Computed values

When MgZnO2 (space group 26, Pmc2₁) with an Si concentration of 6.6×10²⁰ cm⁻³ on Zn sites (3.12% of them) (long-range-ordered alloy, regularly spaced neutral dopants, constrained to the pristine r2SCAN cell, no SO coupling) is calculated with r2SCAN (remark: not checked against measurements), the E_F relative to the CB edge (undoped host, rigid bands, equal number of added electrons) is 1.096 eV and the electronic density of states at E_F from the undoped band structure, rigidly filled with the same number of conduction electrons is 2.3e+21 per eV per cm³. When F-43m InSb containing 4.5×10²⁰ cm⁻³ of Si_In defects (3.12% of In sites) (ordered neutral dopants, r2SCAN+rVV10 lattice parameters of the pristine host, spin-orbit coupling neglected) is calculated with HSE06 on r2SCAN geometries (remark: not checked against measurements; the sampled k-points may miss some valleys), the height of the Fermi level above the conduction band bottom in the undoped crystal with the same free-electron density and a uniform neutralising background is 0.973 eV. We ran HSE06 on r2SCAN geometries on InN (P63mc) with O on 6.25% of the N sites (2.0×10²¹ cm⁻³) (periodic array of neutral dopants, at the undoped r2SCAN lattice, no spin-orbit coupling) (remark: not checked against measurements) and found that its E_F relative to the CB edge is 2.127 eV. We ran TASK on r2SCAN geometries on heavily Te-doped GaAlAs2 (P-4m2) with 3.12% substitution on the As sublattice (6.8×10²⁰ cm⁻³) (long-range-ordered alloy, regularly spaced neutral dopants, constrained to the pristine r2SCAN cell, no SO coupling) (remark: not checked against measurements) and found that its E_F relative to the CB edge (undoped host, rigid bands, equal number of added electrons) is 0.464 eV and its electronic density of states at E_F from the undoped band structure, rigidly filled with the same number of conduction electrons is 4.3e+21 per eV per cm³. When BAs (F-43m) with Si on 6.25% of the B sites (2.3×10²¹ cm⁻³) (periodic array of neutral dopants, at the undoped r2SCAN lattice, no spin-orbit coupling) is calculated with HSE06 on r2SCAN geometries (remark: not checked against measurements; the Fermi level is uncertain), the E_F relative to the CB edge is 0.460 eV. We ran TASK on r2SCAN geometries on I-doped In2O3 (Ia-3, 9.5×10²⁰ cm⁻³, 2.08% of O sites substituted) (neutral dopants on a regular lattice, r2SCAN cell of the dopant-free crystal, SOC off) (remark: not checked against measurements) and found that its E_F relative to the CB edge is 1.104 eV. When Zn2SnO4 (P4122) doped to 1.5×10²¹ cm⁻³ with Mo on the Zn sublattice (6.25% of sites) (ordered array of neutral impurities, 6 nearest-neighbor O, pure host's r2SCAN lattice, spin-orbit coupling neglected) is calculated with LAK on r2SCAN geometries (remark: not checked against measurements), the height of the Fermi level above the conduction band bottom in the undoped crystal with the same free-electron density and a uniform neutralising background is 1.366 eV. When Zn2SnO4 (P4122) doped to 3.1×10²¹ cm⁻³ with W on the Zn sublattice (12.5% of sites) (neutral dopants periodically arranged on sites of symmetry 2 with 6-fold oxygen coordination, undoped lattice constants from r2SCAN, SOC omitted) is calculated with TASK on r2SCAN geometries (remark: not checked against measurements; the Fermi level is uncertain), the E_F relative to the CB edge is 1.704 eV. When cubic BN (F-43m) doped with Se on 6.25% of the N sites (5.3×10²¹ cm⁻³) (neutral dopants on a regular lattice, r2SCAN cell of the dopant-free crystal, SOC off) is calculated with LAK on r2SCAN geometries (remark: not checked against measurements; the Fermi level is uncertain), the E_F relative to the CB edge is 0.931 eV. We ran LAK on r2SCAN geometries on MgZnO2 (Pmc21) with 12.5% of the Mg sites occupied by Nb (2.6×10²¹ cm⁻³) (long-range-ordered alloy, regularly spaced neutral dopants, constrained to the pristine r2SCAN cell, no SO coupling) (remark: not checked against measurements) and found that its E_F relative to the CB edge is 1.526 eV. When cubic BN (F-43m) doped with S on 1.56% of the N sites (1.3×10²¹ cm⁻³) (neutral dopants on a regular lattice, r2SCAN cell of the dopant-free crystal, SOC off) is calculated with TASK on r2SCAN geometries (remark: not checked against measurements), the height of the Fermi level above the conduction band bottom in the undoped crystal with the same free-electron density and a uniform neutralising background is 0.510 eV. When hexagonal InN (P63mc) in which Sn substitutes for 2.78% of the In (dopant concentration 8.9×10²⁰ cm⁻³) (neutral dopants on a regular lattice, r2SCAN cell of the dopant-free crystal, SOC off) is calculated with HSE06 on r2SCAN geometries (remark: not checked against measurements), the E_F relative to the CB edge (undoped host, rigid bands, equal number of added electrons) is 1.563 eV and the electronic density of states at E_F from the undoped band structure, rigidly filled with the same number of conduction electrons is 1.5e+21 per eV per cm³. When F-43m GaSb containing 2.7×10²⁰ cm⁻³ of Se_Sb defects (1.56% of Sb sites) (ordered neutral dopants, r2SCAN+rVV10 lattice parameters of the pristine host, spin-orbit coupling neglected) is calculated with TASK on r2SCAN geometries (remark: not checked against measurements; the sampled k-points may miss some valleys), the height of the Fermi level above the conduction band bottom in the undoped crystal with the same free-electron density and a uniform neutralising background is 0.427 eV. When the F-43m phase of BP with Te-for-P substitution at 3.12% of the P positions (doping level 1.3×10²¹ cm⁻³) (neutral dopants on a regular lattice, r2SCAN cell of the dopant-free crystal, SOC off) is calculated with LAK on r2SCAN geometries (remark: not checked against measurements), the height of the Fermi level above the conduction band bottom in the undoped crystal with the same free-electron density and a uniform neutralising background is 0.297 eV. When AlAs (F-43m) with S on 1.56% of the As sites (3.4×10²⁰ cm⁻³) (periodic array of neutral dopants, at the undoped r2SCAN lattice, no spin-orbit coupling) is calculated with r2SCAN (remark: not checked against measurements), the height of the Fermi level above the conduction band bottom in the undoped crystal with the same free-electron density and a uniform neutralising background is 0.219 eV. When the F-43m phase of BAs with C-for-B substitution at 6.25% of the B positions (doping level 2.3×10²¹ cm⁻³) (neutral dopants on a regular lattice, r2SCAN cell of the dopant-free crystal, SOC off) is calculated with r2SCAN (remark: not checked against measurements), the E_F relative to the CB edge (undoped host, rigid bands, equal number of added electrons) is 0.440 eV and the electronic density of states at E_F from the undoped band structure, rigidly filled with the same number of conduction electrons is 9.4e+21 per eV per cm³.